1. rhombohedral TiNiSi<sub>4</sub> (No. 166): MN12-L near-Fermi-level density of states (DOS, window half-width ≈ 0.2 eV) 0.306 states/eV per atom
2. tetragonal YTiCu (No. 129), in the unit cell of YScCu: r²SCAN theoretical bandgap energy 0.0 eV
3. trigonal TaSnS<sub>2</sub>Se<sub>2</sub> (No. 156): HSE06+D3(BJ) theoretical bandgap energy 0.0 eV
4. triclinic ordered SrInAlTe<sub>2.5</sub>Se<sub>1.5</sub> (No. 1): r²SCAN average nearest-neighbor distance around Se (CN = 2) 2.527 Å